DFT results

Q: What does r²SCAN give for trigonal RuNb₂ (#164) (keeping the Hf₂Ru lattice)?
A: The min. optical phonon freq. at Γ (imag. as negative) is 122.2 cm⁻¹.